Q: What does r²SCAN+rVV10 with HSE06 band edges give for a missing Cl atom (VCl) in Mg2BrCl3 in R-3m, no. 166 (remark: further charges may be stable)?
A: The number of unpaired electrons in the +1 charge state is 0.00, the number of unpaired electrons in the 0 charge state is 1 and the number of unpaired electrons in the -1 charge state is 0.00.

Q: What does HSE06 give for substitutional C on the N site complexed with substitutional Li on the Ga site (CN–LiGa) in wurtzite GaN (remark: C_N–Li_Ga(+5) can rearrange into a lower defect; C_N–Li_Ga(+5) may not be converged; C_N–Li_Ga can rearrange into a lower defect; the host may rearrange around C_N(+3))?
A: The binding energy E_b (Fermi level at the valence band maximum, positive means attraction) is 5.96 eV.

Task: estimate the r2SCAN result for an electron trapped by its own lattice distortion in Pb5Zr4TiO15 in Cm, no. 8.
Answer: trapping energy E_trap 0.76 eV, energy level below the conduction band minimum 1.81 eV, lattice distortion energy 1.05 eV and migration barrier 0.18 eV

Task: estimate the r2SCAN result for a (0001)-oriented surface of Zr5Sn2C3 in R-3m, no. 166 (terminated by Zr over C).
Answer: E_vac − E_F 4.51 eV

Task: estimate the r2SCAN result for a (111)-oriented surface of Gd3ZnO in Pm-3m, no. 221 (terminated by half a layer of O over Gd3Zn).
Answer: E_vac − E_F 3.56 eV

Task: estimate the HSE06 result for substitutional Au complexed with substitutional In (AuSi–InSi) in Si-I.
Answer: (0/+1) level relative to the valence band maximum 0.22 eV, (0/+1) level's depth below the conduction band minimum 0.93 eV, (-1/0) level relative to the valence band maximum 0.66 eV, (-1/0) level's depth below the conduction band minimum 0.49 eV, (-2/-1) level relative to the valence band maximum 1.07 eV and (-2/-1) level's depth below the conduction band minimum 0.07 eV

Q: What does r²SCAN with HSE06 band edges give for interstitial S (S_i) in CdZnS2 in Pmc2_1, no. 26 (in the growth regime where the defect forms most readily)?
A: The defect formation energy with E_F halfway between the VBM and CBM is 1.35 eV.

Task: estimate the r²SCAN+rVV10 with HSE06 band edges result for a missing Cl atom (VCl) in ICl3 in P2_1/c, no. 14 (Wyck. 4e, frac. coords [0.29, 0.08, 0.32]).
Answer: ZPL energy for hole capture by the -1 charge state 1.57 eV, relaxation energy for hole capture in charge state -1 0.47 eV, average phonon energy for hole capture in charge state -1 17 meV, lower bound on the HR factor for hole capture at charge -1 27.3, classical barrier for nonradiative hole capture in charge state -1 0.65 eV and luminescence band maximum for radiative capture of a hole by the defect with charge -1 1.10 eV

Q: What does r²SCAN with HSE06 band edges give for F on O's site in Ag2W2O7 in P-1 (site 2i at 0.17 0.51 0.7) (remark: further charges may be stable)?
A: The number of unpaired electrons in the +1 charge state is 0.00 and the number of unpaired electrons in the 0 charge state is 1.

Q: What does r²SCAN+rVV10 give for the (01-12) surface of Na2Sn(OH)6 in R-3 (ending in H over O and Na)?
A: The calculated E_gap at the surface is 4.19 eV.

Task: estimate the r2SCAN result for a neutral missing O atom (VO) in Ca2Bi2O5 in P2_1/c, no. 14 (Wyckoff 4e, x = 0.31, y = 0.68, z = 0.94, oxygen-rich growth conditions).
Answer: E_f 3.52 eV

Task: estimate the r2SCAN result for a neutral missing Ir atom (VIr) in IrIn2 in Fddd, no. 70 (in the iridium-rich limit).
Answer: formation energy before relaxation 0.99 eV and total magnetic moment change ΔM 0.0 Bohr magnetons

Q: What does HSE06 give for a (001)-oriented surface of SrSnS3 in Pnma, no. 62 (terminated by S over Sn, from the bulk band edges)?
A: The electron affinity (EA) is 5.75 eV.

Task: estimate the HSE06 result for a missing F atom (VF) in SnPO3F in P2_1/c, no. 14.
Answer: (-1/+1) level relative to the valence band maximum 2.68 eV and (-1/+1) level's depth below the conduction band minimum 1.77 eV

Q: What does r2SCAN give for Ba2Ru7O18 in P-1, no. 2?
A: The calculated E_g (direct) is 0.24 eV.

Q: What does r2SCAN give for a (001)-oriented surface of BaIr2P2 in I4/mmm, no. 139 (terminated by half a layer of Ba over P)?
A: The directionally averaged tensile surface stress is 0.8 N/m.